DFT results

| crystal | case | method | remark | result |
|---|---|---|---|---|
| surface reaction Mo(CH2CHCH2)2(ads) + O(ads) → Mo(CH2CHCH2)(ads) + CH2CH(CH2)O(ads) on Mo(110) | - | optB88-vdW//rev-vdW-DF2 | this method puts whole depositions too far uphill | reaction energy (each species adsorbed separately) 2.16 eV |
| reaction NH3* → NH2* + H* on Ru(0001) precovered with 2.0 tmm per nm² | 1.02 nm² cell, tmm: trimethylenemethane | rev-vdW-DF2 | not checked against measurements | reaction energy (each species adsorbed separately) -0.39 eV |
| non-crystalline SiO2 with 4.1 surface OH per nm² | reaction O-H* + O-SiCl3* → (O)2SiCl2* + HCl (later ligand exchange; following O-H* + SiCl4 → O-SiCl3* + HCl; the grafted Si is bonded to one O of the surface), 1.45 nm² supercell | ωB97M-V//r2SCAN+rVV10 with a CCSD(T) cluster correction | not checked against measurements; one patch of a glass that a learned potential made | reaction energy (to the separated products) 0.26 eV; reaction energy (to the adsorbed products, before desorption) 0.05 eV; desorption energy of the gaseous product 0.21 eV |